Computed values

At the r²SCAN+rVV10 level, the reaction Ta(NMe2)5 → C10H29N5Ta* + H* (by C-H scission; Ta(NMe2)5 = pentakis(dimethylamido)tantalum) at a full inhibitor layer of (dimethylamino)trimethylsilane (bound by SiMe3(NMe2) → SiC5H14N* + ½ H2; 1.9 per nm²) on bare ruthenium(0001) (supercell area of 1.57 nm²) (remark: not checked against measurements; an unconfirmed saddle; the inhibitors move aside, over an unknown barrier) shows an E$_{TS}$ − E(separated reactants) of -0.01 eV, an activation energy E$_a$ referenced to the adsorbed state of 0.63 eV and a ΔE$_{TS}$, inhibited minus uninhibited surface, each at its best site of 2.13 eV.
According to rev-vdW-DF2//r²SCAN+rVV10, the reaction [C2H3O2]* + Hf(NO3)4 → NO3* + [C2H3O2]Hf(NO3)3 at a full inhibitor layer of acetic acid (bound by AcOH + OH* → C2H3O2* + H2O; 3.4 per nm²), less one molecule per cell, on amorphous SiO2 with 4.1 OH per nm² (1.45 nm² cell) (remark: not checked against measurements; one patch of a glass that a learned potential made; the slab has a lower form) has an E$_{TS}$ − E(separated reactants) of 0.86 eV, an activation energy E$_a$ referenced to the adsorbed state of 2.07 eV, a ΔE, separated reactants → adsorbed products of -0.26 eV and an E(separated products) − E(separated reactants) of 0.12 eV.
At the r²SCAN+rVV10 level, the reaction Ru(EtCp)2 → C14H17Ru* + H* (by C-H scission; Ru(EtCp)2 = bis(ethylcyclopentadienyl)ruthenium) at a full inhibitor layer of trimethoxy(propyl)silane (bound by Si(nPr)(OMe)3 → SiC5H13O2* + CH2O* + ½ H2; 2.0 per nm²), less one molecule per cell, on bare W(110) (1.48 nm² cell) (remark: not checked against measurements; the reference layer relaxed to a lower form) shows an E$_{TS}$ − E(separated reactants) of -1.53 eV, an activation energy E$_a$ referenced to the adsorbed state of 0.33 eV, a ΔE$_{TS}$, inhibited minus uninhibited surface, each at its best site of 2.49 eV and a ΔE, separated reactants → adsorbed products of -2.64 eV.